HSE predicts that Mo4Ta2W3 (space group P-3m1) has a heat of formation of -0.15 eV atom⁻¹.
PET-MAD-S 1.6 (machine-learned potential) predicts that ordered V3As0.75P0.25 (space group Fm-3) has a heat of formation of -0.57 eV atom⁻¹.
vdW-DF2 gives GeTeTl2 (space group I-42d) (remark: doubtful: it includes the strain energy of another functional's geometry) a heat of formation of 0.18 eV atom⁻¹.
PET-MAD-S 1.6 (machine-learned potential) gives MgGaB4 (space group P6/mmm) a heat of formation of 0.06 eV atom⁻¹.
TM gives Hf4InGa (space group C2/m) (remark: doubtful: it includes the strain energy of another functional's geometry) a heat of formation of -0.29 eV atom⁻¹.
revTPSS predicts that Co5CuMo2 (space group Amm2) (remark: doubtful: it includes the strain energy of another functional's geometry) has a heat of formation of 0.05 eV atom⁻¹.
GGA-PBEsol predicts that FePt3Ni3 (space group R3m) has a heat of formation of -0.01 eV atom⁻¹.
LDA predicts that GaSr3 (space group P4/mmm) has a heat of formation of -0.24 eV atom⁻¹.
GGA-PBEsol predicts that Mn5Fe (space group Amm2) (remark: doubtful: the reference from which the result counts may be unsound) has a heat of formation of -0.05 eV atom⁻¹.
PET-OMat-S (machine-learned potential) gives Ga5InP3Sb3 (space group P3m1) a heat of formation of -0.16 eV atom⁻¹.
PBE+U predicts that Na2Ni2TeO6 (space group C2/m) has a heat of formation of -1.67 eV atom⁻¹.
RPA@r²SCAN gives Hf2MgN (space group R-3m) (started as C2/m) a heat of formation of -0.83 eV atom⁻¹.
r²SCAN+rVV10 gives ordered SrAgP0.5Sb0.5 (space group P-6m2) (remark: doubtful: it includes the strain energy of another functional's geometry) a heat of formation of -0.84 eV atom⁻¹.
PET-OMat-S (machine-learned potential) predicts that Ru7PtNi2 (space group P3m1) has a heat of formation of 0.07 eV atom⁻¹.
GGA-PBEsol predicts that ordered Cd0.75Zn0.25S0.75Te0.25 (space group Amm2) has a heat of formation of -0.40 eV atom⁻¹.
PET-OMat-S (machine-learned potential) gives Cr3GaRhV3 (space group R3) a heat of formation of -0.15 eV atom⁻¹.
r²SCAN-L gives manganese diselenide (space group P-3m1) (remark: doubtful: it includes the strain energy of another functional's geometry) a heat of formation of -0.61 eV atom⁻¹. When MnSe2 (Pa-3) is measured, the formation enthalpy is -40 kcal/mol.
r²SCAN gives Ca6Mg2N (space group Fm-3m) a heat of formation of -0.35 eV atom⁻¹.
AM05 gives O4Rb3Rh (space group I4/mmm) (remark: doubtful: it includes the strain energy of another functional's geometry) a heat of formation of -1.15 eV atom⁻¹.
r²SCAN gives AgAuSn8 (space group C222) a heat of formation of 0.08 eV atom⁻¹.
r²SCAN gives Ga4Sb2SnTe (space group Cm) a heat of formation of -0.18 eV atom⁻¹.
LAK predicts that Lu5N3O3 (space group Pmm2) (remark: doubtful: it includes the strain energy of another functional's geometry) has a heat of formation of -2.46 eV atom⁻¹.
HSE gives scheelite-type YVO4 (space group I41/a) a heat of formation of -3.16 eV atom⁻¹.
GGA-PBEsol predicts that Co3Ta (space group I4/mmm) has a heat of formation of -0.22 eV atom⁻¹.
r²SCAN+D3(BJ) gives PbTe4Zn3 (space group R3m) (remark: doubtful: it includes the strain energy of another functional's geometry) a heat of formation of -0.43 eV atom⁻¹.
LDA predicts that CdGe3Se2Te2 (space group R3m) (remark: doubtful: it includes the strain energy of another functional's geometry) has a heat of formation of -0.20 eV atom⁻¹.
MS0 gives Pd3Te8 (space group R-3) a heat of formation of -0.32 eV atom⁻¹.
vdW-DF-C09 gives C4HgN4S4V (space group I-4) (remark: doubtful: it includes the strain energy of another functional's geometry) a heat of formation of 0.12 eV atom⁻¹.
SevenNet-l3i5 (machine-learned potential) predicts that Sc7BiO4Se8 (space group I4mm) has a heat of formation of -1.98 eV atom⁻¹.
OFR2 predicts that BiO9ScSn2Sr2 (space group Cmmm) (remark: doubtful: it includes the strain energy of another functional's geometry) has a heat of formation of -2.27 eV atom⁻¹.
GGA-PBEsol gives Al2SSeTe (space group Cm) a heat of formation of -0.70 eV atom⁻¹.
PET-OMat-S (machine-learned potential) gives GaLuZn2 (space group Cmcm) a heat of formation of -0.42 eV atom⁻¹.